Simulation summary

[PBEsol+U] HfTiZr2O2 in Pm (remark: doubtful: it includes the strain energy of another functional's geometry): ΔE_mix vs. P3m1 HfZrO and P3m1 TiZrO = 1.194 meV/atom